HSE06 hybrid DFT run on 3C-SiC (F-43m), Au on Si's site, 3C polytype, charge +1, spin 1, about C1 symmetry, nucleus: C with 3 Si at 1.86 to 1.90 Å and 1 Au at 2.10 Å, 3.46 Å from the atom with the most spin (remark: the ground state is unsure) finished: principal ¹³C hyperfine value (smallest in size) = 1.82 MHz, principal ¹³C hyperfine value (middle in size) = -2.40 MHz, principal ¹³C hyperfine value (largest in size) = 38.5 MHz, core-polarization part of the isotropic ¹³C hyperfine coupling = -16.5 MHz